With PBEsol, we obtain for a NiCo<sub>2</sub>Rh(100) slab (I4/mmm, tetragonal) (5.4 Å film) a net magnetic moment of 1.42 μB/atom. With HSE06, we obtain for the (001) surface of CaRuO3 (Pnma) (5.3 Å film) a net magnetic moment of 0.40 μB/atom.